Compound & System & Method & Remark & Quadrupole coupling C_Q of ¹¹⁵In [MHz] \\
\hline
non-crystalline In–Ga–Zn oxide with [In]:[Ga]:[Zn] = 3:1:1 & In atom (bonded to 5 O at 2.09 to 2.21 Å), pristine, quenched model 7 & HSE06 on r2SCAN geometries & such values missed their lab check, which had only other elements; a learned potential made the glass & 291 \\